r2SCAN predicts that an O vacancy in an W(110)/monoclinic HfO2(010)/W(110) stack with 5.6 more O per nm² (within the monoclinic HfO2 layer, d = 7.3 Å from the electrode's outermost plane, interface 2, 3 Hf neighbours, 9.4×10¹³ cm^-2) (remark: one site in one model; not checked against measurements) has a formation energy at the electrode's Fermi level (against O2 molecules) of 6.71 eV, a scavenging energy to move this site's O into the electrode (negative if favourable) (between the electrode's inner atoms) of 6.88 eV and an energy to move this site's O to the nearer interface (negative if favourable) of 2.84 eV.

LAK gives an O vacancy in a stack of amorphous ZrO2 between Pt(111) electrodes (9.6 Å from the electrode's outer plane at interface 1, in the amorphous ZrO2, at a site bonded to 4 Zr, 9.9×10¹³ per cm²) (remark: one site in one model; includes a wider rearrangement of the stack; a lone defect's would differ; run without spin; not checked against measurements) a formation energy at the electrode's Fermi level (against O2 molecules) of 2.56 eV, a scavenging energy to move this site's O into the electrode (negative if favourable) (between the electrode's inner atoms) of 3.45 eV and an energy to move this site's O to the nearer interface (negative if favourable) of 1.22 eV.